First-principles data

RPA on RPBE's orbitals, for r2SCAN+rVV10's lowest face gives magnesium sulfide (F-43m) a surface energy in the random phase approximation of 0.73 J/m^2.